Computed values

compound	symmetry	case	method	remark	result
ordered Ta1.5Nb0.5CN	Pmm2, #25	-	PET-OMat-S (machine-learned potential)	-	volume 11.3 Å³/atom
MoN2	P-6m2, #187	(0001) biaxial strain, ε = +0.75%	MACE-MPA-0+D3(BJ) (machine-learned potential)	-	volume 9.4 Å³/atom
Sr2IrRhIn4	Amm2, #38	-	vdW-DF2	doubtful: it relaxed to a cell whose proportions differ from the given one's by over 8%	volume 26.9 Å³/atom
YAuCuSi2	I-4m2, #119	-	hybrid DFT (HSE06)	-	bulk modulus 123 GPa
ordered Mg0.25Cd0.25Zn0.5Se	R3m, #160	-	DFT (PBEsol)	-	volume 24.7 Å³/atom
Sc2SnTe	R3m, #160	-	revTPSS	-	formation energy -0.87 eV/atom
PN2F5	P1, #1	-	optB86b-vdW	doubtful	electron effective mass 2.44 m_e
ordered Sc0.75Al0.25N	Pm-3m, #221	-	QSGW	-	computed band gap 1.54 eV